First-principles data

C-doped AlP (F-43m, 7.6×10²⁰ cm⁻³, 3.12% of P sites substituted), neutral dopants in a periodic supercell, undoped r2SCAN lattice parameters, without SOC
functional: HSE06 on r2SCAN geometries
remark: not checked against measurements
rms hole–impurity matrix element times supercell volume at momentum transfer 0.57 Å⁻¹, 0.15 eV from the band edge: 36 eV Å³

Zn-doped InAlP2 (P-4m2, 6.25% of Al sites substituted, 6.8×10²⁰ cm⁻³), ordered alloy, neutral dopants in a periodic supercell, undoped r2SCAN lattice parameters, without SOC
functional: HSE06 on r2SCAN geometries
remark: not checked against measurements
rms hole–impurity matrix element times supercell volume at momentum transfer 0.55 Å⁻¹, 0.19 eV from the band edge: 44 eV Å³